{"formula": "CsKPaBr6", "sg": "P-31c", "xc": "r²SCAN+rVV10", "remark": "has imaginary modes", "lowest phonon frequency ω_min (imaginary shown as negative) [cm⁻¹]": -23, "frequency of the highest phonon mode [cm⁻¹]": 203}
{"formula": "CaBi2O4", "sg": "Imma", "xc": "r2SCAN meta-GGA", "remark": "has imaginary modes", "lowest phonon frequency ω_min (imaginary shown as negative) [cm⁻¹]": -171, "frequency of the highest phonon mode [cm⁻¹]": 536}
{"formula": "KNbF6", "sg": "P42/mcm", "xc": "r2SCAN meta-GGA", "remark": "has imaginary modes", "lowest phonon frequency ω_min (imaginary shown as negative) [cm⁻¹]": -26, "frequency of the highest phonon mode [cm⁻¹]": 697, "highest zone-center longitudinal optical phonon frequency [cm⁻¹]": 697}
{"formula": "CaAgAsO4", "sg": "I-4", "xc": "r2SCAN meta-GGA", "remark": "has imaginary modes", "lowest phonon frequency ω_min (imaginary shown as negative) [cm⁻¹]": -20, "frequency of the highest phonon mode [cm⁻¹]": 854, "highest zone-center longitudinal optical phonon frequency [cm⁻¹]": 854}
{"formula": "Rb3Sc(PO4)2", "sg": "P-3m1", "xc": "r2SCAN meta-GGA", "remark": "has imaginary modes", "lowest phonon frequency ω_min (imaginary shown as negative) [cm⁻¹]": -46, "frequency of the highest phonon mode [cm⁻¹]": 1154, "highest zone-center longitudinal optical phonon frequency [cm⁻¹]": 1154}
{"formula": "C6H6Cl2FeN2S2", "sg": "C2/c", "xc": "r²SCAN+rVV10", "remark": "has imaginary modes", "lowest phonon frequency ω_min (imaginary shown as negative) [cm⁻¹]": -154, "frequency of the highest phonon mode [cm⁻¹]": 3240}
{"formula": "BiCuO2", "sg": "Immm", "xc": "r2SCAN meta-GGA", "remark": "has imaginary modes", "lowest phonon frequency ω_min (imaginary shown as negative) [cm⁻¹]": -42, "frequency of the highest phonon mode [cm⁻¹]": 693, "highest zone-center longitudinal optical phonon frequency [cm⁻¹]": 693}
{"formula": "BaTi6O12", "sg": "C2/m", "xc": "r²SCAN+U", "remark": "has imaginary modes", "lowest phonon frequency ω_min (imaginary shown as negative) [cm⁻¹]": -391}
{"formula": "NiAs-type NbS", "sg": "P63/mmc", "xc": "r2SCAN meta-GGA", "remark": "has imaginary modes", "lowest phonon frequency ω_min (imaginary shown as negative) [cm⁻¹]": -95, "frequency of the highest phonon mode [cm⁻¹]": 390}
{"formula": "V2OF7", "sg": "Cm", "xc": "r²SCAN+U+rVV10", "remark": "has imaginary modes", "lowest phonon frequency ω_min (imaginary shown as negative) [cm⁻¹]": -22, "frequency of the highest phonon mode [cm⁻¹]": 1117, "highest zone-center longitudinal optical phonon frequency [cm⁻¹]": 1117}
{"formula": "Ca3(BO3)2", "sg": "P-1", "xc": "r2SCAN meta-GGA", "remark": "has imaginary modes", "lowest phonon frequency ω_min (imaginary shown as negative) [cm⁻¹]": -55, "frequency of the highest phonon mode [cm⁻¹]": 1419, "highest zone-center longitudinal optical phonon frequency [cm⁻¹]": 1419}
{"formula": "ThZn2", "sg": "P6/mmm", "xc": "r2SCAN meta-GGA", "remark": "has imaginary modes", "lowest phonon frequency ω_min (imaginary shown as negative) [cm⁻¹]": -100, "frequency of the highest phonon mode [cm⁻¹]": 197}
{"formula": "Sr2MnMoN4", "sg": "Pmmn", "xc": "r2SCAN meta-GGA", "remark": "has imaginary modes", "lowest phonon frequency ω_min (imaginary shown as negative) [cm⁻¹]": -32, "frequency of the highest phonon mode [cm⁻¹]": 894, "highest zone-center longitudinal optical phonon frequency [cm⁻¹]": 894}
{"formula": "Ba2DyBiO6", "sg": "Fm-3m", "xc": "r2SCAN meta-GGA", "remark": "has imaginary modes", "lowest phonon frequency ω_min (imaginary shown as negative) [cm⁻¹]": -103, "frequency of the highest phonon mode [cm⁻¹]": 723}
{"formula": "K3NaFe2O8", "sg": "P-3m1", "xc": "r²SCAN+U", "remark": "has imaginary modes", "lowest phonon frequency ω_min (imaginary shown as negative) [cm⁻¹]": -35, "frequency of the highest phonon mode [cm⁻¹]": 964, "highest zone-center longitudinal optical phonon frequency [cm⁻¹]": 961}
{"formula": "Sr4RhTi3O12", "sg": "C2/m", "xc": "r2SCAN meta-GGA", "remark": "has imaginary modes", "lowest phonon frequency ω_min (imaginary shown as negative) [cm⁻¹]": -363}